First-principles data

r2SCAN+rVV10, with faces that a learned potential relaxed and DFT didn't run on Sr3IrO6 (#206) finished: energy of formation of a 5 nm nanocrystal based on surface slabs optimised with an ML potential instead of DFT = -2.125 eV/atom
r2SCAN+rVV10 run on La5Sn3Se (#193) finished: formation energy from the elements = -1.25 eV/atom
r2SCAN+rVV10 run on PdHf2Te4 (#164) finished: compression modulus = 42 GPa
r2SCAN meta-GGA run on BaPbO2 (#15) finished: V/N = 20.1 Å³/atom
HSE06 hybrid DFT run on Na12Nb4O15(O2) (#1) finished: formation energy from the elements = -2.17 eV/atom
r2SCAN meta-GGA run on GaZr2SbSe2 (#115) finished: net magnetization = 0.00 μB/atom
r2SCAN meta-GGA run on FeSi-type PtGa finished: net magnetization = 0.00 μB/atom
r2SCAN meta-GGA run on CaHgO2 (#166) finished: calculated density = 6.56 g/cm^3, energy relative to competing phases = -110 meV/atom, cohesive energy = 3.98 eV/atom
HSE06 hybrid DFT run on Li2Al2TiSi3O12 (#1) finished: theoretical electronic band gap = 4.88 eV
HSE06 hybrid DFT run on Ca4HfC9 (#229) finished: theoretical electronic band gap = 0.28 eV
r2SCAN meta-GGA run on Co2Ni7 (#162) finished: V/N = 10.5 Å³/atom
r2SCAN+U run on BaNiO2 (#152) finished: compression modulus = 92 GPa
r2SCAN meta-GGA run on Sc6Ni15Si7 (R-3m) finished: calculated density = 6.14 g/cm^3, energy relative to competing phases = 40 meV/atom, cohesive energy = 5.26 eV/atom, density of states at the Fermi level = 0.66 per eV per atom
r2SCAN meta-GGA run on UCr4C4 (1 3 0) (#87) (remark: on (130), N next to U, H to C and U) finished: ΔE‡_diss(NH3*, r²SCAN) = 0.88 eV, E_TS for NH3 dissociation in r2SCAN = -0.16 eV
HSE06 hybrid DFT run on PtGeO4 (#65) finished: theoretical electronic band gap = 1.25 eV
r2SCAN meta-GGA run on NaVN2 (R32) finished: calculated density = 2.69 g/cm^3, energy relative to competing phases = 95 meV/atom, cohesive energy = 4.65 eV/atom